Cd$_{4}$ZnS$_{3}$Te$_{2}$ (I4mm)
functional: MACE-MPA-0 (machine-learned potential)
remark: without LO-TO splitting
top zone-centre optical mode: 293 cm^-1

SrPbTi$_{2}$O$_{6}$ (P4/mmm), +1% (001) biaxial strain
functional: HSE03
calculated lowest direct bandgap: 3.181 eV

W$_{3}$TaGe$_{2}$Si$_{6}$ (C2/m)
functional: DFT-PBE
ρ$_{calc}$: 10.07 g/cc
average distance from each atom to its closest neighbor: 2.652 angstrom
unit-cell edge length a: 8.680 angstrom
lattice parameter b: 3.273 angstrom
c: 12.71 angstrom
angle β between the conventional lattice vectors a and c: 107.1 °

NaBiS2 (R-3m), +1.6% biaxial strain in the (0001) plane, other dimensions held
functional: PW91
CBM effective mass: 0.25 m_e